Calculated properties

r²SCAN+rVV10 gives orthorhombic Ba3Sn2(BO3)3Br (space group #20) a shear modulus of 22 GPa and an elastic modulus (E) of 57 GPa.